tungstenite (WS2) (P63/mmc, #194), S-site H
functional: r²SCAN+rVV10 with HSE06 band edges
photoluminescence linewidth at 300 K for recombination of a valence-band hole with the defect in charge state -1: 0.25 eV